WC gives Ir3SmB [#221] (+1.5% biaxial strain in the (001) plane) an average DOS within approximately ±0.2 eV of the Fermi level of 1.840 states/eV per atom, a spin polarization around the Fermi energy of 71.03 % and a largest on-site spin moment of 5.233 μ_B.

r2SCAN gives Ti5In [Cmmm] an average DOS within approximately ±0.2 eV of the Fermi level of 1.274 states/eV per atom.